Simulation summary

| Formula | Symmetry | System | Theory | Remark | Result | experiment |
|---|---|---|---|---|---|---|
| 180° domain wall on (010) in polar orthorhombic (Pca21) Hf0.821Y0.089Nb0.089O2 | - | phase flip of the tetragonal pattern, polar layers coincident across the wall, Pbca-like local stacking, a single random decoration of 168 lattice sites | r2SCAN+rVV10 | - | a (single domain) 5.245 Å; lattice constant b (of a single domain) 5.034 Å; single-domain lattice constant c 5.060 Å | - |
| Zn and Zr co-doped wurtzite AlN (16.7% and 16.7% of cation sites, respectively) | - | (0001) film, biaxial strain ε = -1%, one quasi-random cation arrangement in an Al32Zn8Zr8N48 cell | r²SCAN | not checked against measurements | a 3.193 Å; c-axis lattice constant 5.117 Å | - |
| polar orthorhombic (Pca21) Hf0.5Zr0.5O2 with Ce on 6.25% of the cation sites | - | (001) film at +1% biaxial strain, one quasi-random Hf15Zr15Ce2O64 cell | r2SCAN+rVV10 | not checked against measurements | a 5.323 Å; unit-cell dimension along the b axis 5.117 Å; c-axis lattice constant 5.060 Å | - |
| Mg+V co-substituted AlN in the zinc blende structure (cation site fractions: Mg 33.3%, V 16.7%) | - | fully relaxed, single Al24Mg16V8N48 SQS | r²SCAN | not checked against measurements | a 4.493 Å | - |
| polar orthorhombic (Pca21) ZrO2 with Ce on 6.25% of the cation sites | - | (001) film at -1% biaxial strain, one quasi-random Zr30Ce2O64 cell | GGA-PBEsol | not checked against measurements | a 5.221 Å; unit-cell dimension along the b axis 5.026 Å; c-axis lattice constant 5.134 Å | - |
| polar Pca2₁ phase of ZrO2 with 12.5 cat.% Ti | - | (111) film, biaxial strain ε = 0%, one quasi-random cation arrangement in a Zr28Ti4O64 cell | GGA-PBEsol | not checked against measurements | a 5.247 Å; unit-cell dimension along the b axis 4.999 Å; c-axis lattice constant 5.041 Å | - |
| the 180° domain wall on (21-30) in wurtzite Al0.917Y0.083N | - | an IDB* with a kink every 2½ cells, whose step moves those kinks, one random arrangement of 216 sites | r2SCAN+rVV10 | - | a (single domain) 3.161 Å; single-domain lattice constant c 5.038 Å | - |
| Ba-alloyed SrZrO3 perovskite with 4 Ba on the Sr sublattice per 8 formula units | - | stress-free Pmm2 phase, one quasi-random configuration, a ≤ b ≤ c in the pseudocubic frame | LDA | not checked against measurements; its symmetry isn't settled | lattice constant a 4.090 Å; length of lattice vector b 4.096 Å; c lattice parameter 4.124 Å; V per formula unit 69.08 Å^3; mean bridging-anion bond angle between neighbouring octahedra 161.3 deg | - |
| Rb | Im-3m | - | r²SCAN | - | lattice constant a 5.746 Å | a = 5.7 Å (bcc) |
| C-alloyed SrTiO3 perovskite with 1 C on the Ti sublattice per 4 formula units | - | stress-free, space group P1, pseudocubic axes a ≤ b ≤ c | r2SCAN+rVV10 | not checked against measurements | lattice constant a 3.908 Å; length of lattice vector b 3.928 Å; c lattice parameter 3.937 Å; V per formula unit 60.35 Å^3; mean bridging-anion bond angle between neighbouring octahedra 159.8 deg; maximum lattice angle deviation from 90° 2.1 deg | - |
| bismuth-doped Hf0.5Zr0.5O2 in the polar Pca2_1 phase, Bi on 18.8% of cation sites with compensating V_O on 4.69% of O sites | - | fully relaxed, single Hf13Zr13Bi6O61 SQS | r2SCAN+rVV10 | not checked against measurements | a 5.307 Å; unit-cell dimension along the b axis 5.119 Å; c-axis lattice constant 5.156 Å | - |
| polar orthorhombic (Pca21) ZrO2 with Ca on 3.12% of the cation sites and compensating vacancies on 1.56% of the O sites | - | (001) film at -2% biaxial strain, one quasi-random Zr31CaO63 cell | r²SCAN | not checked against measurements | a 5.182 Å; unit-cell dimension along the b axis 4.974 Å; c-axis lattice constant 5.185 Å | - |
| Mg2Rh | I4/mmm | - | RPBE | - | lattice constant a 3.2326 Å; c lattice constant 10.288 Å | - |
| Cr3Si-type trimolybdenum silicide | - | - | GGA-PBEsol | - | lattice constant a 4.8609 Å | a = 4.89 Å (cubic) |
| wurtzite GaN doped with 4.17% Dy on the cation sites | - | fully relaxed, single Ga46Dy2N48 SQS | HSE | not checked against measurements | a 3.211 Å; c-axis lattice constant 5.204 Å | - |
| indium-doped Ga0.75Sc0.25N, hexagonal BN-like polymorph with planarity enforced, 12.5% cation-site doping | - | fully relaxed, single Ga30Sc12In6N48 SQS | GGA-PBEsol | not checked against measurements | a 3.465 Å; c-axis lattice constant 4.625 Å | - |